Calculated properties

According to r2SCAN, Tl2Ba2O5 (Ima2) (+1.2% biaxial strain in the (001) plane) has a calculated bandgap of 0.00 eV.

According to Stillinger-Weber (force field), CdZn3SSeTe2 (Cm) has a bulk modulus K of 69 GPa.

At the OFR2 level, Cu2Pt3Ba (P6/mmm) shows a calculated bandgap of 0.00 eV.

According to r2SCAN, MgCsRbBr2Cl2 (I4mm) has a hole effective mass (harmonic mean over directions) of 1.938 mₑ, a frequency of the highest optical mode at Γ in the computed cell of 224.3 cm^-1 and a mixing enthalpy with respect to I4mm RbCsMgCl4 and I4mm RbCsMgBr4 of -19.98 meV atom⁻¹.

According to PBEsol, ordered AlP0.8Sb0.2 (R3m) has an average volume per atom of 22.0 Å³ per atom.

According to AM05, Zn2CuAu2Zr (C2/m) has a calculated bandgap of 0.00 eV.

According to PBE0, FeInBaF6 (P3m1) has a lowest Γ-point phonon frequency excluding acoustic modes (imaginary reported as negative) of -26.79 cm^-1.

At the vdW-DF3-opt1 level, Pt2CdMgO6 (R3) shows an electron effective mass of 1.44 mₑ.